Lu3Ru4Ge13 (Pm-3n): theory against experiment

### Band gap
| source | value | notes |
|---|---|---|
| DFT (r2SCAN) | 0.00 eV | calculated |
| DFT (PBEsol) | 0.00 eV | calculated |
| expt. | 0 eV | cP40 (Pr3Rh2Sn13 type), a metal, no gap |